Computed values

When an isolated sheet of W<sub>3</sub>NbTe<sub>8</sub> is calculated with GGA-PBEsol, the energy of formation is -0.16 eV/atom.
We ran PET-OMat-S (machine-learned potential) on a Hf dopant on a Ti site (13-fold site) in CuMnTi<sub>4</sub> in P4/mmm (1 out of 16) and found that its substitution energy is 0.34 eV.
We ran r²SCAN+SOC on famatinite Cu<sub>3</sub>SbS<sub>4</sub> in I-42m and found that its density of states within about 0.4 eV of the Fermi level is 0.240 states/eV per atom.
We ran DFT-LDA on a neutral Sn monovacancy (site 5 of 5) in Sn<sub>5</sub>Ge<sub>3</sub>Si<sub>4</sub> in P3m1 (36-atom host supercell, chemical potentials taken from the elemental phases) (remark: doubtful: it includes the strain energy of another functional's geometry) and found that its defect formation energy is 0.38 eV.